Computed values

PBEsol run on K2WCl6 (potassium hexachlorotungstate(IV)) (Fm-3m) finished: density = 3.465 g/cm3, average nearest-neighbor distance ⟨dNN⟩ = 2.594 Å, unit-cell parameter a = 9.690 Å, avg. NN distance at the K site (12 neighbors) = 3.427 Å; vs experiment: a = 9.88 Å (K2PtCl6 type)
LDA run on 3C-silicon carbide, -2.4% axial strain in the [001] direction finished: density = 3.322 g/cm3, average nearest-neighbor distance ⟨dNN⟩ = 1.868 Å, shortest Si–neighbor distance in the first coordination shell = 1.868 Å, first-shell Si bond distance (max.) = 1.868 Å, average Poisson strain = 0.664 %; vs experiment: unstrained SiC (β (3C), F-43m): density = 3.21 g/cm³ (293 K)
rVV10 run on FeSbS2Se2 (P-6m2) (remark: not the ground state) finished: density = 5.070 g/cm3, average nearest-neighbor distance ⟨dNN⟩ = 2.603 Å, unit-cell parameter a = 3.577 Å, c-axis length = 11.81 Å, avg. NN distance at the Sb site (6 neighbors) = 2.715 Å
PBE run on SnZnSeTe (P3m1) finished: density = 4.779 g/cm3, average nearest-neighbor distance ⟨dNN⟩ = 2.669 Å, unit-cell parameter a = 4.319 Å, c-axis length = 8.404 Å, avg. NN distance at the Sn site (4 neighbors) = 3.034 Å
PBEsol run on Mn3CdZn2 (Cmmm) finished: density = 8.095 g/cm3, average nearest-neighbor distance ⟨dNN⟩ = 2.631 Å, unit-cell parameter a = 3.892 Å, lattice constant b = 11.62 Å
PBE run on Al5GaWO12 (P1) finished: density = 5.340 g/cm3, average nearest-neighbor distance ⟨dNN⟩ = 1.891 Å, unit-cell parameter a = 5.696 Å, lattice constant b = 5.757 Å, c-axis length = 5.757 Å, avg. NN distance at the Ga site (6 neighbors) = 2.028 Å
PBE run on CeNi4Al (Cmmm) finished: density = 7.704 g/cm3, average nearest-neighbor distance ⟨dNN⟩ = 2.515 Å, unit-cell parameter a = 5.064 Å, lattice constant b = 8.384 Å, c-axis length = 4.081 Å, avg. NN distance at the Al site (8 neighbors) = 2.470 Å
PBE+D3(BJ) run on rutile-type calcium bromide finished: density = 3.346 g/cm3, average nearest-neighbor distance ⟨dNN⟩ = 2.882 Å, unit-cell parameter a = 6.754 Å, c-axis length = 4.350 Å, minimum nearest-neighbour distance for Ca = 2.882 Å; vs experiment: CaBr2 (Pnnm): density = 3.35 g/cm³ (298 K)
PBE+D3(BJ) run on rhombohedral bismuth selenide finished: density = 7.705 g/cm3, average nearest-neighbor distance ⟨dNN⟩ = 2.904 Å, unit-cell parameter a = 4.144 Å, c-axis length = 28.47 Å, avg. NN distance at the Bi site (6 neighbors) = 2.966 Å; vs experiment: density = 7.51 g/cm³ (298 K), a = 4.14, c = 28.59 Å
PBEsol run on Hf7V (P-6m2) (remark: doubtful) finished: density = 13.12 g/cm3, average nearest-neighbor distance ⟨dNN⟩ = 2.972 Å, unit-cell parameter a = 3.134 Å, c-axis length = 19.35 Å, avg. NN distance at the Hf site (12 neighbors) = 3.095 Å
PBE run on ordered Si0.75Sn0.25 (P-4m2) finished: density = 3.531 g/cm3, average nearest-neighbor distance ⟨dNN⟩ = 2.454 Å, unit-cell parameter a = 4.061 Å, c-axis length = 5.789 Å, avg. NN distance at the Sn site (4 neighbors) = 2.581 Å
PBE run on ordered Ge0.2Si0.8C (R3m) finished: density = 3.756 g/cm3, average nearest-neighbor distance ⟨dNN⟩ = 1.904 Å, unit-cell parameter a = 3.127 Å, c-axis length = 38.39 Å, avg. NN distance at the Ge site (4 neighbors) = 1.956 Å